Computed values

MgSc<sub>4</sub>In<sub>3</sub> [Pmma, no. 51], neutral vacancy on the Sc sublattice (site 1 of 2), calculated in a cell of 32 atoms by r2SCAN+D3(BJ)-ATM+SOC => density of states within about 0.4 eV of the Fermi energy 0.750 states/eV per atom
NbSeSI<sub>2</sub> [P-1, no. 2], freestanding sheet, 1-layer slab by rVV10 (remark: doubtful) => orientationally averaged effective hole mass (harmonic average) 1.575 mₑ
W<sub>4</sub>Ir<sub>5</sub>Zn [P4/mmm, no. 123] by MACE-MPA-0 (machine-learned potential) => formation energy per atom -0.3 eV per atom
Cu<sub>2</sub>CdSiS<sub>2</sub>Se<sub>2</sub> [Fmm2, no. 42], I replacing Se, 1 in every 8 substituted by PET-OMat-S+D3(BJ) (machine-learned potential) => ΔE<sub>sub</sub> 1.1 eV
HfNbSn [I4/mmm] by PET-OMAD-S (machine-learned potential) => average volume per atom 20 Å3/atom
TiGe(001) [Cmcm, no. 63], 12.8 Å thick layer by MACE-MPA-0 (machine-learned potential) => surface formation energy 1.6 J m⁻²
VNiGe(010) [Pnma, no. 62], 7.2 Å thick layer by DFT (PBEsol) => net spin moment 0.3 μB per atom
CuTa<sub>2</sub>O<sub>6</sub> (copper(II) tantalate) [P-1, no. 2], (100)-oriented surface, 7.3 Å thick layer by MACE-MPA-0 (machine-learned potential) (remark: not the ground state) => surface formation energy 0.7 J m⁻²
TaMo3Se6Te2 [P-6m2], In substituting for Mo (site 2 of 2), 11.1% In by r2SCAN+rVV10 => a 3.432 Å, cell length c 26.62 Å, average distance from the dopant site to its 6 nearest neighbors 2.757 Å, atomic volume change ΔΩ/Ω<sub>0</sub> 2.798 %
Cd4HgS3Te2 [Cm] by r2SCAN+D4 (remark: doubtful) => orientationally averaged effective hole mass (harmonic average) 0.216 mₑ
TiVO<sub>4</sub>(100) [I4<sub>1</sub>md, no. 109], 9.7 Å thick layer by LDA+U => density of states within about 0.2 eV of the Fermi energy 0.133 states/eV per atom, DOS spin polarization near E<sub>F</sub> 99.43 %, largest local spin magnetic moment μ<sub>spin</sub> 1.738 Bohr magnetons
CsAgRuCl6 [P312] by DFT (PBEsol) => average volume per atom 31 Å3/atom
brownmillerite Sr<sub>2</sub>In<sub>2</sub>O<sub>5</sub> [Ima2, no. 46], P replacing O (site 1 of 3), 1 in every 20 substituted by Hartree-Fock => total spin moment per cell 1 Bohr magnetons, largest local spin magnetic moment μ<sub>spin</sub> 0.416 Bohr magnetons
Hf<sub>2</sub>ZrMo<sub>3</sub>N<sub>6</sub>(10-10) [P-62m, no. 189], 4.4 Å thick layer by vdW-DF-C09 (remark: doubtful: it includes the strain energy of another functional's geometry) => surface formation energy 3.0 J m⁻²
BaRu<sub>2</sub>O<sub>6</sub>(100) [Pbam, no. 55], 12.0 Å thick layer by DFT (PBEsol) => E<sub>vac</sub> − E<sub>F</sub> 4.6 eV
inverse Heusler Mn<sub>2</sub>CoGe, Zn replacing Co, 1 in every 8 substituted by r2SCAN meta-GGA (remark: doubtful) => ΔE<sub>sub</sub> -1.6 eV